formula	space group	theory	remark	calculated energy band gap [eV]	observed
In$_{4}$BaTe$_{7}$	Pmn2$_{1}$	r2SCAN+rVV10	-	1.2	-
BiNdSr$_{2}$O$_{6}$	P2$_{1}$/c	DFT-HSE06	4f levels left out	3.8	-
AlZn$_{2}$CuTe$_{4}$	I$\bar{4}$2m	HSE06+D3	-	2.4	-
27R-silicon carbide	-	DFT-HSE06	-	2.9	SiC (21R): band gap 2.85 eV (4 K, indirect, exciton energy gap (exciton binding energy not added))